DFT results

| compound | space group | system | theory | calculated maximum gap around the Fermi energy [eV] | calculated electronic gap between occupied and empty levels [eV] |
|---|---|---|---|---|---|
| ordered Mg0.375Cd0.125Zn0.5O | P3m1, trigonal | neutral Vac_{O} center (site 3 of 8), simulation box of 48 atoms | HSE06 | 2.155 | 2.155 |